- monoclinic HfO₂ (P2₁/c), complex formed by a C atom occupying an O lattice site and a H interstitial, in its lowest form at each charge: HSE06 (remark: not checked against measurements) (3+/1+) CTL above the VBM 2.56 eV, rate of change with pressure of E_T − E_V for the (+3/+1) level -12 meV/GPa, pressure derivative of the (+3/+1) level depth below the conduction-band minimum 12 meV/GPa
- substitutional tungsten on the selenium sublattice of an unsupported 2H-WSe₂ monolayer at 4% tensile biaxial strain: rev-vdW-DF2 (remark: such values missed their lab check) (2+/1+) CTL above the VBM -0.45 eV, (2+/1+) CTL below the CBM 1.55 eV, ε(+2/+1) − E_vac -5.88 eV, (1+/0) CTL above the VBM 0.13 eV, (1+/0) CTL below the CBM 0.96 eV, ε(+1/0) − E_vac -5.29 eV
- ordered Ga₀.₁₂₅Al₀.₈₇₅N (Cm), Si atom occupying a N lattice site, an ordered alloy, on the 2a site with 3 Al + 1 Ga neighbours at a mean 1.91 Å: DD-RSH-CAM (remark: this method missed its lab check) (2+/1+) CTL above the VBM 1.96 eV, (2+/1+) CTL below the CBM 4.02 eV, (1+/0) CTL above the VBM 2.52 eV, (1+/0) CTL below the CBM 3.47 eV, (0/1-) CTL above the VBM 3.30 eV, (0/1-) CTL below the CBM 2.68 eV
- anatase TiO2 (I41/amd), B on O's site: r²SCAN with HSE06 band edges + a hydrogenic model with r²SCAN's band mass (remark: the host's gap is unsure) (1+/0) CTL above the VBM 3.63 eV, (1+/0) CTL below the CBM 0.00 eV
- a vacancy of Mo in free-standing monolayer MoS2 (2H) under 2% biaxial tension: rev-vdW-DF2 (remark: such values missed their lab check) (1+/0) CTL above the VBM -0.29 eV, (1+/0) CTL below the CBM 1.60 eV, ε(+1/0) − E_vac -6.35 eV, (0/1-) CTL above the VBM 0.71 eV, (0/1-) CTL below the CBM 0.60 eV, ε(0/-1) − E_vac -5.35 eV
- α-GaN, complex formed by a Ge atom occupying a Ga lattice site and a F interstitial, in its lowest form at each charge: r2SCAN (remark: the pair may not be bound; one charge would lose its carrier to a band; not checked against measurements) (2+/0) CTL above the VBM -0.40 eV, rate of change with pressure of E_T − E_V for the (+2/0) level -17 meV/GPa, pressure derivative of the (+2/0) level depth below the conduction-band minimum 53 meV/GPa
- interstitial Co in amorphous SiO₂, mean over cells' lowest sites: DD-PBE0 on r²SCAN geometries (remark: not checked against measurements; a learned potential made the glass; an electronic state is unsure; this method may prefer other sites) (1+/0) CTL above the VBM 7.00 eV, (0/1-) CTL above the VBM 7.96 eV
- W vacancy in freestanding monolayer 2H-WTe₂: HSE06 (remark: the defect holds the carrier little better than the perfect sheet does; such values missed their lab check) (1-/2-) CTL above the VBM 1.63 eV, (1-/2-) CTL below the CBM -0.11 eV, ε(-1/-2) − E_vac -3.36 eV